DFT results

At the DFT-r2SCAN level, Sn₂Ni₂Ba₂N [C2/m, no. 12] shows an average Bader volume per Ba atom of 28.4 Å3, an average Bader volume per Ni atom of 17.9 Å3, an average Bader volume per Sn atom of 32.2 Å3 and an average Bader volume per N atom of 14.2 Å3. At the r2SCAN+rVV10 level, NpSbSe₄ [C2/m, no. 12] shows a neptunium 6d occupation number per atom of 2.3, a neptunium 5f occupation number per atom of 3.9, a mean energy of the filled neptunium 5f states measured from the Fermi level of -1.00 eV, an antimony 5s occupation number per atom of 1.8, a mean energy of the filled antimony 5s states measured from the Fermi level of -8.86 eV and an antimony 5p occupation number per atom of 2.5. According to DFT-r2SCAN, Sn₂ZnPd₄Ca [R-3m, no. 166] has a Zn NQCC (absolute value) of 7.56 MHz, a highest Zn NQR frequency of 2.27 MHz, an EFG Vzz (Sn) of 9.94 ×10²¹ V/m² and a (Vxx − Vyy)/Vzz at the Sn site of 0.00. At the DFT-HSE06 level, TiOCl [Pmmn] shows a largest unsigned sphere-projected magnetic moment among titanium sites of 0.68 Bohr magnetons. According to DFT-r2SCAN, ZrUTl₂O₆ [Fm-3m, no. 225] has a distance between the nearest uranium and oxygen atoms of 2.10 Å, a distance between the nearest zirconium and oxygen atoms of 2.12 Å and a distance between the nearest thallium and oxygen atoms of 2.99 Å. According to r2SCAN+rVV10, NiCs₂As₂ [Cmcm, no. 63] has a formation energy of -0.6 eV/atom. At the r2SCAN+rVV10 level, PdSbSe₃ [P2₁/m, no. 11] shows a density of states at the Fermi energy of 0.70 per eV per atom. According to r2SCAN+rVV10 shifted to the HSE06 gap, Sc2CBr2 [R-3m] has an index of refraction at 589 nm for light polarized perpendicular to the c-axis of 3.97 and a refractive index n in the crystallographic c direction at λ = 589 nm of 2.78. At the DFT-r2SCAN level, Al₃Zn₄Ag₂ [P3m1, no. 156] shows a Bader partial charge averaged over Ag sites of -0.38 e, a Bader partial charge averaged over Zn sites of -0.13 e and a Bader partial charge averaged over Al sites of 0.43 e. According to r2SCAN+rVV10, C₄H₇AsO₂S₂ [Fdd2, no. 43] has a hole effective mass along a of 1.4 m_e, a hole eff. mass (c direction) of 5.3 m_e and an effective hole mass parallel to b of 26 m_e. At the r2SCAN+U level, α-MnMoO4 [C2/m] shows a hydrostatic pressure coefficient of the energy gap of -80.4 meV/GPa, a theoretical band-gap deformation potential dE_g/d ln V of 6.86 eV, a theoretical logarithmic volume derivative of the minimum direct bandgap of 6.58 eV, a relative change in magnetic moment per unit volumetric strain, (dM/M)/(dV/V) of 0.11 and a bulk modulus of elasticity of 85.4 GPa. At the r2SCAN+rVV10 level, PtBi4 [I41/a] shows an ε2 at 0.5 eV excluding the intraband (Drude) term of 131, an ε2 at 0.75 eV excluding the intraband (Drude) term of 80, an ε2 at 1 eV excluding the intraband (Drude) term of 55, an ε2 at 1.25 eV excluding the intraband (Drude) term of 44, an ε2 at 1.5 eV excluding the intraband (Drude) term of 34 and an ε2 at 2 eV excluding the intraband (Drude) term of 24.